silicon (Si), substitutional Cu impurity, net spin moment: 0 μB for charge -1, 1 μB for charge -2 by r2SCAN meta-GGA (remark: the spin is unsure; such values missed their lab check) -> emission FWHM at 0 K for hole capture in charge state -2 0.09 eV
m-hafnia, Nb substitutional on Hf paired with a vacant O site, at the O site with 4 Hf neighbors (average distance 2.20 Å), spin moment 1 μB in the -2 charge state and 2 μB in the -3 charge state, with the -3 charge state in a metastable structure by HISS (remark: the host also self-traps holes; such values missed their lab check) -> emission FWHM at 0 K for hole capture in charge state -3 0.44 eV
sinoite (disilicon dinitride oxide), vacant O site, net spin moment: 0 μB for charge 0, 1 μB for charge -1 by r2SCAN meta-GGA (remark: such values missed their lab check) -> emission FWHM at 0 K for hole capture in charge state -1 0.67 eV
4H-silicon carbide, W substitutional on Si, k configuration on the Si sublattice, M(q = +1) = 1 μ_B, M(q = 0) = 2 μ_B by r2SCAN meta-GGA (remark: such values missed their lab check) -> spectral width of the emission at T = 0 K (e⁻ capture, initial q = +1) 0.36 eV, emission FWHM at 0 K for hole capture in charge state 0 0.37 eV